DFT results

TM run on rhombohedral Co1 Fe1 Ge1 Ru1 (space group R-3m, no. 166), 2/2 superlattice (remark: doubtful: it includes the strain energy of another functional's geometry) finished: formation energy = -0.2 eV per atom
r²SCAN+SOC run on trigonal Au1 Ba2 Pt2 Sr2 Zn1 (space group P3m1, no. 156), 4/4 superlattice (remark: doubtful: it includes the strain energy of another functional's geometry) finished: formation energy = -0.6 eV per atom